| compound | symmetry | system | method | result |
|---|---|---|---|---|
| MgO | Fm-3m | N on O's site next to N on O's site, charge -1, spin 1/2, about D2h symmetry, nucleus: Mg with 2 N at 2.09 to 2.10 Å and 4 O at 2.11 to 2.16 Å, 2.09 Å from the atom with the most spin, mean of 2 alike | DD-PBE0 on HSE06 geometries | ²⁵Mg quadrupolar coupling constant C_Q 7.26 MHz; Voronoi spin population of the atom -0.003 electrons |
| h-BN | - | antisite B on the N sublattice complexed with Mg incorporated on the B sublattice, at the measured lattice, charge 0, spin 1/2, about C1 symmetry, nucleus: Mg with 3 N at 1.92 to 2.15 Å, part of the defect, 2.28 Å from the atom with the most spin | HSE06 hybrid DFT | ²⁵Mg quadrupolar coupling constant C_Q 19.9 MHz; η_Q 0.04; Voronoi spin population of the atom 0.074 electrons; s-orbital spin population in the atom's PAW sphere 0.008 electrons; integrated p spin density inside the atomic PAW sphere 0.010 electrons; d-orbital spin population in the atom's PAW sphere 0.003 electrons |